rev-vdW-DF2 gives inward hopping of Cl at the Si termination of NiSi<sub>2</sub>(111) (2.0 Cl atoms/nm², from its most stable site up to 2.58 Å deep to that 2.58 to 5.16 Å deep) (remark: not checked against measurements; a host atom moved far off its site; metastable, as a structure with a displaced host atom lies over 1 eV lower; a whole plane shifted sideways, so it may depend on the slab's size) an overall barrier (without zero-point energy) of 1.02 eV, a zero-point correction to the barrier of -0.02 eV and a rate prefactor (300 °C) of 5.1e+12 s⁻¹.

rev-vdW-DF2//r²SCAN+rVV10 gives the ligand transfer F* + Hhfac → hfac* + HF, which hands hfac to a top Y atom (originally bonded to 8 F) on YF<sub>3</sub>(010) surface (1.66 nm² cell) (remark: r2SCAN+rVV10 missed its lab check on barriers; the product has a lower form) an overall barrier (largest rise from any state to a later one, desorption included) of 1.23 eV.

r²SCAN+rVV10 predicts that the etch step *Hf + *OH + HCl(g) + H2O(g) → *Hf-Cl + H2O(g) + H2O(g) (HCl turning OH into H2O, with H2O as the proton's relay) on HfO<sub>2</sub>(001) in the monoclinic phase, hydroxylated with 7.6 bridge-site OH per nm² (1.06 nm² cell) (remark: not checked against measurements; a better way to the gas may need less; no saddle was found) has an overall barrier (largest rise from any state to a later one, desorption included) of 2.12 eV.

r²SCAN+rVV10 predicts that the etch step *W + *OH + HF(g) → *W-F + H2O(g) (HF turning OH into H2O; once the site has reacted with 1 HF) on W(110), with half a layer of O in threefold hollows (2×1) (1.13 nm² cell) (remark: not checked against measurements; a better way to the gas may need less) has an overall barrier (largest rise from any state to a later one, desorption included) of 1.17 eV.

BEEF-vdW on rescaled rev-vdW-DF2 geometries gives inward diffusion of O at the Si-terminated CoSi2(111) surface (2.0 O atoms/nm², from its most stable site on the surface to that up to 2.58 Å deep) (remark: not checked against measurements; the thin clean slab is slightly more stable with its upper planes slid) an overall barrier (without zero-point energy) of 2.13 eV.

ωB97M-V//r²SCAN+rVV10 predicts that the reaction GeH4(g) + Cl* → H* + GeH3Cl(g) (exchange with a surface group; the two bonds swap partners) at a surface Si atom on Cl-passivated Si(001)-(2×1) with −3.0% biaxial in-plane strain (2.22 nm² cell) (remark: not checked against measurements; includes a rearrangement after desorption) has an overall barrier (largest rise from any state to a later one, desorption included) of 1.82 eV.

rev-vdW-DF2//r²SCAN+rVV10 predicts that the ligand transfer F* + CCl4 → Cl* + CFCl3, which hands Cl to a top Zn atom (originally bonded to 4 F and 1 O) on fluorinated wurtzite ZnO(10-10) with 11.9 F/nm² (1.34 nm² cell) (remark: r2SCAN+rVV10 missed its lab check on barriers; a higher saddle may lie on the way; the product has a lower form; the surface is metastable, as it has a lower form) has an overall barrier (largest rise from any state to a later one, desorption included) of 0.58 eV.

RPBE//r²SCAN+rVV10 predicts that the etch step *AlBr + *Br → AlBr2(g) (the Al is an adatom, and takes Br from the terrace) on RuAl(110) with 4.0 Br per nm² on its terrace (1.00 nm² cell) (remark: not checked against measurements; its electronic state is in doubt; other bonds change too; r2SCAN+rVV10's magnetism here may be an artefact; the open-shell product is less sure; the saddle may be that of another motion) has an overall barrier (largest rise from any state to a later one, desorption included) of 2.91 eV.

rev-vdW-DF2 predicts that H in-diffusion at Al/Ir-terminated IrAl(110) (the most weakly bound atom of an adsorbed layer of 9.8 H atoms/nm² (5 per cell), with the others left on the surface, from its most stable site on the surface to that up to 2.15 Å deep) (remark: not checked against measurements; the saddle leads to a state with another adatom moved) has an overall barrier (without zero-point energy) of 1.33 eV, a zero-point correction to the barrier of -0.05 eV and a rate prefactor (300 °C) of 7.6e+12 s⁻¹.

ωB97M-V//r²SCAN+rVV10 with a CCSD(T) cluster correction gives the reaction O-H* + (O)2Zr(NMe2)2* → (O)3Zr(NMe2)* + HNMe2 (later ligand exchange; following O-H* + Zr(NMe2)4 → O-Zr(NMe2)3* + HNMe2 and then O-H* + O-Zr(NMe2)3* → (O)2Zr(NMe2)2* + HNMe2; the grafted Zr is bonded to two O of the surface) on a-SiO<sub>2</sub> with 4.1 OH/nm² (1.45 nm² cell) (remark: r2SCAN+rVV10 missed its lab check on barriers; may be largely strain; no saddle was found; one patch of a glass that a learned potential made) an overall barrier (largest rise from any state to a later one, desorption included) of 1.12 eV.

r²SCAN+rVV10 gives the etch step *MoOCl2 + *Cl → MoOCl3(g) (the Mo is an adatom, and takes Cl from the terrace) on Mo(110) with a terrace Cl density of 3.6 per nm² (1.12 nm² cell) (remark: not checked against measurements; a higher saddle may lie on the way; the open-shell product is less sure; the saddle may be that of another motion) an overall barrier (largest rise from any state to a later one, desorption included) of 6.13 eV.

RPBE on rescaled rev-vdW-DF2 geometries predicts that outward O diffusion at Cu(111) (2.0 O atoms/nm², from its most stable site up to 2.15 Å deep to that on the surface) has an overall barrier (without zero-point energy) of 0.00 eV.

rev-vdW-DF2//r²SCAN+rVV10 gives the etch step *NbBr3 + *Br → NbBr4(g) (the Nb is an adatom, and takes Br from the terrace) on Nb(110) with a terrace Br density of 3.3 per nm² (1.23 nm² cell) (remark: not checked against measurements; a higher saddle may lie on the way; other bonds change too; the open-shell product is less sure) an overall barrier (largest rise from any state to a later one, desorption included) of 5.75 eV.

RPBE//r²SCAN+rVV10 gives the ligand transfer F* + SiHCl(CH3)2 → Cl* + SiHF(CH3)2, which hands Cl to a top Al atom (originally bonded to 5 F) on α-AlF3(01-12) at its fivefold site (1.92 nm² cell) (remark: r2SCAN+rVV10 missed its lab check on barriers; the ligand ends on another atom) an overall barrier (largest rise from any state to a later one, desorption included) of 0.77 eV.

RPBE on rescaled rev-vdW-DF2 geometries gives outward hopping of atomic hydrogen at Si-terminated tetragonal MoSi<sub>2</sub>(112) (1.2 H atoms/nm², from its most stable site up to 2.15 Å deep to that on the surface) (remark: not checked against measurements) an overall barrier (without zero-point energy) of 0.48 eV.

rev-vdW-DF2 gives inward diffusive transport of carbon at the stepped (211)-oriented Ir surface (1.4 C atoms/nm², from its most stable site up to 2.15 Å deep to that 2.15 to 4.3 Å deep) an overall barrier (without zero-point energy) of 2.57 eV, a zero-point correction to the barrier of 0 eV and a rate prefactor (300 °C) of 5e+12 s⁻¹.